First-principles data

Within r2SCAN+D3(BJ), a Nb atom occupying an In lattice site in Ti2InN MAX phase (1 of 8 replaced) is found to have a substitution energy of 0.74 eV.
Within DFT-r2SCAN, a Pb atom occupying a Sb lattice site (site 2 of 3) in La2Pd3AuSb4 in C222 (1 of 12 replaced) is found to have a lattice constant a of 6.652 Å, a lattice constant b of 6.648 Å, a lattice constant c of 10.64 Å, a mean distance from the doped site to its 4 nearest neighbours of 2.778 Å and a change in volume per atom of 0.332 %.
Pd substituting for Zr in 1T-ZrTe2 in P-3m1 (1 in 9) was studied in DFT-HSE06, where its density of states within about 0.4 eV of the Fermi level equals 0.223 states/eV per atom.
MnPtCuAl in F-43m was studied in DFT-PBEsol, where its net moment equals 0.91 μB per atom.